DFT results

## monoclinic RbCuHfTe₃ (No. 11)
HSE06 results
computed least direct gap: 0.72 eV
computed band gap with spin-orbit coupling: 0.54 eV
density: 6.08 g/cm³
energy above competing phases: -15 meV/atom

## Ti2VO4 (Fdd2), u: 8.0, double counting: following, kelvin: 600, wavelength: 365
r²SCAN+DMFT at 600 K with U = 8 eV and with a U on the anions, paramagnetic, from the conductivity under 0.5 eV results
remark: as a metal, which may be false
plasma energy of the conductivity under 0.5 eV by DMFT: 1.79 eV